Computed values

Task: estimate the HSE06 hybrid DFT result for a Si dangling bond (backed by three Si, a centre of the Pb family) near the interface of (110) silicon with a SiO2 overlayer (0.8 angstroms inside the silicon from interface 2) (remark: one site in one model; one charge is only metastable; this method failed its lab check).
Answer: transition level above valence band of Si (0/-1) 1.14 eV